DFT results

| compound | space group | case | functional | remark | result | measured |
|---|---|---|---|---|---|---|
| trigonal Ca6N3I2Cl | P-3m1, #164 | - | r2SCAN | - | electronic permittivity by r2SCAN 4.87 | - |
| cuprite Cu2O | - | temperature: 300 | Boltzmann equation in the hybrid HSE06 | - | mean lattice thermal conductivity at 300 K by the Boltzmann equation in HSE06 8.02 W/(m K); lattice thermal conductivity in its worst direction at 300 K by the Boltzmann equation in HSE06 8.02 W/(m K); ratio of the best direction's lattice thermal conductivity to the worst's at 300 K by the Boltzmann equation in HSE06 1.00; mean width of the phonons, as a share of their frequency, at 300 K by the Boltzmann equation in HSE06 1.25 %; share of the lattice thermal conductivity that is tunnelling between modes at 300 K by the Boltzmann equation in HSE06 1.99 % | thermal conductivity 5.58 W/(m K) (cuprite, 299 K) |
| Al3Sc2Tm3O12 garnet | - | - | a fit to the RPA's screening (on r2SCAN's bands) | - | inverse range of the screening 1.42 Å⁻¹ | - |
| tetragonal InZn2NaTe4 | I-42m, #121 | - | HSE06 | - | volume 33.2 Å³/atom | - |
| tetragonal Hg2Mg3Se5 | I-4m2, #119 | - | r2SCAN+rVV10 | - | density 5.31 g/cm³; energy above competing phases 32 meV/atom; cohesive energy 3.00 eV/atom | - |
| monoclinic Ta2CoZn2O8 | C2/c, #15 | - | r2SCAN | the magnetic order is undecided | largest atomic moment 2.57 μB; magnetisation 0.24 T; lead of parallel spins over the best other order 0.0 meV per magnetic atom | - |
| tetragonal Au3BaSi | P4/nmm, #129 | - | r2SCAN | - | shear modulus 25 GPa; Young's modulus 67 GPa | - |
| orthorhombic SnMnCaO4 | Pmc21, #26 | - | r2SCAN+U | - | shear modulus 70 GPa; Young's modulus 181 GPa | - |
| AgCd2AlO4 | I-42m | - | DD-RSH-CAM with spin-orbit coupling | - | calculated band gap 2.43 eV | - |
| rhombohedral AlScMgO4 | R3m, #160 | - | DD-r2SCANH | - | calculated band gap 7.72 eV | - |
| tetragonal In7Ba2Li | P-4m2, #115 | (112) surface | r2SCAN+rVV10 | - | work function 3.66 eV | - |
| CaMg2Cu9 | P63/mmc | - | r2SCAN | - | shear modulus 47 GPa; Young's modulus 122 GPa | - |
| SmRuGe | P4/nmm | - | r2SCAN | - | London penetration depth without defects in r2SCAN, with any correction for spin-orbit coupling 75 nm; coherence length without defects in r2SCAN, with any correction for spin-orbit coupling 468 nm; product of λ and the phonons' mean square energy in r2SCAN, with any correction for spin-orbit coupling 117 meV²; logarithmic mean energy of the phonons that couple 13.2 meV | - |
| SnGeSe2 | Pmc21 | - | r2SCAN+rVV10 | - | lattice thermal conductivity along a at 300 K by the Boltzmann equation in r2SCAN 3.40 W/(m K); lattice thermal conductivity along b at 300 K by the Boltzmann equation in r2SCAN 1.48 W/(m K); lattice thermal conductivity along c at 300 K by the Boltzmann equation in r2SCAN 1.04 W/(m K); free path beyond which half of the heat is carried at 300 K by the Boltzmann equation in r2SCAN 14.3 nm; mean lattice thermal conductivity with one isotope of each element at 300 K by the Boltzmann equation in r2SCAN 2.02 W/(m K); share of the heat-carrying phonons' scattering that is by four-phonon collisions at 300 K by the Boltzmann equation in r2SCAN 12.7 % | - |
| Y3Ni6Zn5 | Immm | (011) surface, no spin | r2SCAN | - | surface energy 1.47 J/m2 | - |
| orthorhombic BeY2O4 | Pnma, #62 | - | HSE06 | - | calculated band gap 5.76 eV | - |
| rhombohedral AlInCd3O6 | R3m, #160 | (10-11) surface | r2SCAN | may be polar | surface energy 0.86 J/m2 | - |
| tetragonal Ta2FeO6 | P42/mnm, #136 | - | Boltzmann equation in the hybrid HSE06 | - | share of the lattice thermal conductivity that is tunnelling between modes at 300 K by the Boltzmann equation in HSE06 10.66 %; mean width of the phonons, as a share of their frequency, at 300 K by the Boltzmann equation in HSE06 3.10 % | - |
| monoclinic NdKGeS4 | P21, #4 | - | HSE06 | 4f levels left out | calculated band gap 3.33 eV | - |
| monoclinic HgAg2GeTeS3 | Cm, #8 | - | r2SCAN+rVV10 | - | volume 24.4 Å³/atom | - |
| Ga5As3Te3 | Pmm2 | - | HSE06 with spin-orbit coupling | - | share of Rashba's pattern in the valence edge's spins in HSE06 82 % | - |
| orthorhombic GaBaF5 | P212121, #19 | - | r2SCAN | - | energy of formation -3.53 eV/atom | - |
| cubic In14Co7Zr9 | Fm-3m, #225 | - | r2SCAN | - | bulk modulus 107 GPa | - |
| monoclinic VP2O7 | C2/c, #15 | - | r2SCAN+U | - | calculated least direct gap 2.59 eV | - |